Simulation summary

crystal  symmetry  case  method  remark  result
clean β2(2×4)-reconstructed InAs(001)  -  reaction Si2H6(g) → SiH3* + SiH3* (dissociative adsorption) at the two atoms of one dimer (bare As and bare As), first-layer dimer, supercell area 2.96 nm²  transition-state theory on RPBE//r²SCAN+rVV10  r2SCAN+rVV10 missed its lab check on barriers  log₁₀ of the rate of crossing the barrier from the gas, per free site, in s⁻¹, at p = 1 Torr and T = 400 °C -11.5; log₁₀ of the rate of crossing the barrier from the gas, per free site, in s⁻¹, at p = 1 Torr and T = 550 °C -8.9; log₁₀ of the rate of crossing the barrier from the gas, per free site, in s⁻¹, at p = 1 Torr and T = 700 °C -7.1
bromellite (BeO)  -  Be monovacancy adjacent to a Be monovacancy (V$_{\mathrm{Be}}$–V$_{\mathrm{Be}}$), most stable configuration of each charge state  DFT-HSE06  the spin is unsure; not checked against measurements  defect relaxation volume in charge state -1 at E$_{F}$ = E$_{VBM}$ 5.4 Å³; relaxation volume at charge -1, Fermi level at the bottom of the conduction band -2.6 Å³; strain derivative of the defect formation energy, dE_f/dε, for biaxial tension in the (001) plane, q = -1, E$_{F}$ at the VBM -188 meV/%; lowest slope of formation energy vs. tensile strain among defect orientations, uniaxial stress along [100], charge -1, Fermi level at the valence band maximum -75 meV/%; maximum strain derivative of the defect formation energy over orientations, uniaxial tension along [100], charge state -1, Fermi level at the VBM -65 meV/%
hydroxylated monoclinic HfO$_{2}$($\bar{1}$11), with 2.3 terminal OH and 2.3 bridging OH per nm²  -  reaction O-H* + BCl3 → O-BCl2* + HCl (first ligand exchange), 1.31 nm² supercell  r²SCAN+rVV10  -  ΔZPE (separated reactants → separated products) -0.10 eV
the gas-phase reaction RuCp2 + Si(NH2)(OSiH3)3 → Ru(NH2)Cp + Si(OSiH3)3(cyclo[CHCHCHCHCH])  -  second reactant: a molecular model of an amino group on oxide; surface modeled: silicon oxynitride  PBE0-D3(BJ)//ωB97X-D3(BJ)  not checked against measurements  enthalpy of reaction at 298 K 330.8 kJ mol⁻¹
Ti$_{3}$SiC$_{2}$  P6$_{3}$/mmc, No. 194  Zn incorporated on the Ti sublattice (Zn$_{\mathrm{Ti}}$), most stable of the symmetry-inequivalent sites  RPBE on r²SCAN geometries  not checked against measurements  solution energy of Zn relative to bulk Zn and bulk Ti 3.62 eV
beta-Ga2O3  C2/m  Fe on Ga's site next to S on O's site, charge 0, spin 5/2, on the O site with 3 Ga at a mean 1.91 Å and the Ga site with 6 O at a mean 2.00 Å, about C1 symmetry, nucleus: S with 2 Ga at 2.18 to 2.28 Å and 1 Fe at 2.31 Å, part of the defect, 2.31 Å from the atom with the most spin  r²SCAN on HSE06 geometries  the isotropic part lacks core polarization  isotropic component of the sulfur-33 hyperfine interaction 7.91 MHz; uniaxial hyperfine constant (A∥ − a)/2 of sulfur-33 2.57 MHz
alpha-Al2O3  R-3c  C on O's site next to F on O's site, charge 0, spin 1/2, about C1 symmetry, nucleus: O with 4 Al at 1.88 to 1.98 Å, 2.66 Å from the atom with the most spin  PBEsol on HSE06 geometries  -  isotropic ¹⁷O hyperfine constant A$_{iso}$ -32.2 MHz; A$_{dip}$(¹⁷O) (A∥ = A$_{iso}$ + 2A_dip) -7.11 MHz; C$_{Q}$(¹⁷O) 2.37 MHz; spin density integrated over the atom's Voronoi cell 0.049 electrons
HfZrO4  Pc  Si on Hf's site next to W on Hf's site, polar orthorhombic phase, Hf and Zr in alternate (001) planes, charge +1, spin 1/2, about C1 symmetry, nucleus: O with 1 W at 2.08 Å and 2 Zr at 2.11 to 2.17 Å, 2.08 Å from the atom with the most spin  r²SCAN on HSE06 geometries  -  C$_{Q}$(¹⁷O) -1.61 MHz; spin density integrated over the atom's Voronoi cell 0.041 electrons